Calculated properties

| Compound | Space group | Case | Functional | Density of states within about 0.4 eV of the Fermi level [states/eV per atom] |
|---|---|---|---|---|
| A15 Nb₃Te | - | substitutional sulfur impurity at the tellurium site (STe), 1 in 16 | HSE06 | 0.445 |
| Mg-Rh-Ga compound MgRhGa | P31m | neutral rhodium-site vacancy (VRh) (next to 6 Ga and 3 Mg), 27-atom cell | r²SCAN | 0.366 |